DFT results

SrAg$_{3}$Al$_{2}$ (Cmcm, No. 63), neutral N interstitial, supercell size: 24 atoms by GGA-PBEsol => near-Fermi-level density of states (DOS, window half-width ≈ 0.4 eV) 0.351 states/eV per atom
ordered Sc$_{0.5}$In$_{0.5}$N (C2/c, No. 15), neutral N self-interstitial, pure-element reservoirs, 32-atom supercell by r2SCAN+D3(BJ)-ATM => formation energy E$_{f}$ 3.71 eV
Mn$_{2}$FeSn (Cmcm, No. 63) by PBEsol+DMFT => maximum long-time d-shell magnetic moment in the paramagnetic phase 2.251 μB, maximum equal-time d-shell moment 2.807 μB
MnRh$_{2}$TeO$_{8}$ (P2/m, No. 10), neutral He interstitial, supercell size: 24 atoms by BEEF-vdW => near-Fermi-level density of states (DOS, window half-width ≈ 0.4 eV) 0.373 states/eV per atom, spin polarization near the Fermi level -2.60 %, total magnetization of the cell 5.307 μB, largest local spin magnetic moment μ$_{spin}$ 2.469 μB
CsO3Cl (R3m), (11-20) surface, 6.3 Å film by r²SCAN => electron affinity (EA) 0.58 eV
Ca4BiTe2Br (I4/mmm), (100) surface, 15.7 Å film by r²SCAN => ionization potential 4.12 eV
HgAs$_{2}$ (P$\bar{3}$m1, No. 164) by GGA-PBEsol => wavenumber of the lowest-lying optical phonon at the Brillouin zone centre (negative if imaginary) 61.76 cm^-1
alpha-rubidium azide, Cs replacing Rb, site fraction 1/8 by HSE => lattice parameter along the a axis 6.409 Å, length of lattice vector c 7.688 Å, mean dopant–neighbour distance over the 8 closest atoms 3.247 Å, change in average atomic volume 2.106 %